First-principles data

rev-vdW-DF2 gives the reaction OBO* → BO* + O* on Rh(211) (remark: the barrier may be too low, as DFT didn't follow the whole path) a stretched B-O bond length in the TS geometry (bond breaking) of 2.01 Å, a rigid-slab imaginary frequency at the first-order saddle point, given as a positive number of 329 cm⁻¹, a total net Bader charge of the adsorbed species in the TS geometry of -0.87 e and a change in forward activation energy on including zero-point energy of -0.05 eV.